Computed values

[N12] Ba2LaTaO6 (R-3), Li substituting for Ta, 1 in 4 (remark: doubtful: it includes the strain energy of another functional's geometry): ΔE_sub = 12.35 eV
[MACE-MPA-0 (machine-learned potential)] ZrSe3 (zirconium triselenide) (P21/m), Fe(Zr) defect, sublattice concentration 1/8 (remark: doubtful: it includes the strain energy of another functional's geometry): ΔE_sub = 4.67 eV
[HSE] YbRh6P4 (P3), Se substituting for P (9-fold site), 1 in 12: ΔE_sub = 2.21 eV
[r²SCAN+D3(BJ)] Hf2ZrSe2Te4 (P3m1), Sb(Se) defect (next to 3 Zr), sublattice concentration 1/8: ΔE_sub = 2.34 eV
[optB88-vdW] TaW3S7Te (P1), Cl(S) defect (site 3 of 7), sublattice concentration 1/14 (remark: doubtful: it includes the strain energy of another functional's geometry): ΔE_sub = -0.17 eV
[HSE] Sr2SnO2S2 (C2/m), Br(S) defect, sublattice concentration 1/8 (remark: doubtful: it includes the strain energy of another functional's geometry): ΔE_sub = 1.07 eV
[r²SCAN] B2 nickel monoaluminide, Cd(Ni) defect, sublattice concentration 1/16: ΔE_sub = 2.70 eV
[r²SCAN] FrY2F7 (Cmmm), O(F) defect (site 2 of 3), sublattice concentration 1/21: ΔE_sub = 4.10 eV